Simulation summary

- YZrSnC in P-3m1, on the lattice of ScZrSnC: DFT (PBEsol) electronic DOS in a window of about ±0.2 eV centered on the Fermi energy 0.353 states/eV per atom
- Ta2AsP in Pmc21: r2SCAN+SOC electronic DOS in a window of about ±0.2 eV centered on the Fermi energy 0.350 states/eV per atom
- SrAgSi3 in I4mm, on the lattice of SrAgGe3: rSCAN electronic DOS in a window of about ±0.2 eV centered on the Fermi energy 0.251 states/eV per atom
- Co2PtNi in I4/mmm: hybrid DFT (HSE06) electronic DOS in a window of about ±0.2 eV centered on the Fermi energy 0.441 states/eV per atom, near-E_F spin polarization -54.00 %, elastic constant C11 169.4 GPa, elastic constant C12 141.4 GPa, elastic constant C13 110.3 GPa, elastic constant C33 220.1 GPa
- Al2B3As3Sb2 in Imm2, at 16 GPa: optB88-vdW (remark: doubtful: the result may owe much to the strain of another method's geometry) electronic DOS in a window of about ±0.2 eV centered on the Fermi energy 0.194 states/eV per atom
- AgLa2Y in P4/mmm: DFT (PBEsol) electronic DOS in a window of about ±0.2 eV centered on the Fermi energy 1.120 states/eV per atom, Hill-averaged shear modulus G_H 17.39 GPa, aggregate Young's modulus Y (VRH) 45.73 GPa, elastic constant C11 84.67 GPa, elastic constant C12 13.61 GPa, elastic constant C13 29.46 GPa
- Ti4CuAl3 in P3m1: DFT-LDA electronic DOS in a window of about ±0.2 eV centered on the Fermi energy 0.900 states/eV per atom
- MgScIrPt in F-43m: r2SCAN+SOC (remark: doubtful) electronic DOS in a window of about ±0.2 eV centered on the Fermi energy 0.229 states/eV per atom
- ZrTa3Zn2 in Fmm2: optB88-vdW electronic DOS in a window of about ±0.2 eV centered on the Fermi energy 0.843 states/eV per atom
- CdSnZn2Te4 in C2/m: OFR2 electronic DOS in a window of about ±0.2 eV centered on the Fermi energy 0.160 states/eV per atom
- FeSi2 in P4/mmm, +2% uniaxial strain along [001], other dimensions held: rVV10 electronic DOS in a window of about ±0.2 eV centered on the Fermi energy 0.449 states/eV per atom, mean Fermi velocity ⟨v_F⟩ 2.408 10⁵ m/s, E_strain 6.408 meV per atom, uniaxial stress (+ tensile, − compressive) 7.958 GPa
- AuInSe2 in R-3m: DFT-LDA electronic DOS in a window of about ±0.2 eV centered on the Fermi energy 0.127 states/eV per atom